Simulation summary

S₄SeTi (space group P2/m, #10) (on the lattice of ZrSeS4) was studied in HSE06+D3, where its computed band gap equals 1.03 eV.

Mn2CoS2O4 (space group Cm) (-0.8% uniaxial strain along [010]) was studied in rev-vdW-DF2, where its net magnetic moment equals 0.57 μB/atom.